{"compound": "Mg2Pd", "space_group": "Fd-3m", "system": "relaxed using the r2SCAN functional", "method": "HSE06 + Boltzmann transport with a constant mean free path", "remark": "not checked against measurements", "Δρ⊥/ρ0 (orbital, averaged over three axes, Bλ = 100 T·nm) [%]": 11, "Δρ⊥/ρ0 (orbital, averaged over three axes, Bλ = 1000 T·nm) [%]": 190, "orbital contribution to the longitudinal magnetoresistance at Bλ = 100 T nm, averaged over x, y and z [%]": 5.6, "orbital contribution to the longitudinal magnetoresistance at Bλ = 1000 T nm, averaged over x, y and z [%]": 52}